First-principles data

Formula; Space group; Case; Functional; Average DOS within approximately ±0.4 eV of the Fermi level [states/eV per atom]
LaAg9Zn3; P-1; neutral Zn-on-Ag antisite (14-fold site), 26-atom cell; vdW-DF-cx; 0.407